First-principles data

Rh₂MgY (Fm-3m) was studied in DFT-r2SCAN, where its volume per atom equals 17.4 Å³ per atom.
Ac₂SrK₃O₆ (C2/m) was studied in DFT-r2SCAN, where its volume per atom equals 19.5 Å³ per atom.
AgCu₃ (Cmmm) was studied in DFT-r2SCAN, where its volume per atom equals 12.9 Å³ per atom.
Within DFT-r2SCAN, Ni₃MgN (Pm-3m) is found to have a volume per atom of 10.8 Å³ per atom.